Simulation summary

[r2SCAN+rVV10] LaPt2B in P6_222, (10-10) face: surface formation energy = 1.68 J m-2
[r2SCAN+rVV10] Pa3Al in I4/mmm, (100) face: surface formation energy = 1.99 J m-2
[r2SCAN] SrCa2SnO in P4/mmm, (110) face, another cut: surface formation energy = 1.25 J m-2
[r2SCAN+rVV10] InPb3 in Pm-3m, (111) face: surface formation energy = 0.48 J m-2
[r2SCAN] BaMg2Ge2 in I4/mmm, (103) face: surface formation energy = 0.60 J m-2
[r2SCAN] Sm3Ni2RuAl3 in P-62m, (20-21) surface, no spin: surface formation energy = 1.33 J m-2
[r2SCAN+rVV10] NiRhP in P4/nmm, (111) face, no spin: surface formation energy = 1.93 J m-2
[r2SCAN] Pt3B12S8 in R-3m, (02-21) face: surface formation energy = 0.92 J m-2
[PBE] CsCl-type OsSi, (100) face: surface formation energy = 1.91 J m-2
[r2SCAN+rVV10] Zr2PbC MAX phase, (10-12) face: surface formation energy = 1.91 J m-2
[r2SCAN+rVV10] Mg2PoTe in P3m1, (11-20) surface: surface formation energy = 0.39 J m-2
[PBE] Li2PtGa in F-43m, (110) face: surface formation energy = 0.91 J m-2
[PBE] CaAc3 in Pm-3m, (111) face: surface formation energy = 0.61 J m-2
[r2SCAN+rVV10] BiCuTe2 in P6_3mc, (10-11) face (remark: may be polar): surface formation energy = 0.48 J m-2
[r2SCAN] BaNiSi2 in Cmcm, (010) face, no spin: surface formation energy = 0.43 J m-2
[PBE] inverse perovskite Lu3InN, (100) face: surface formation energy = 1.17 J m-2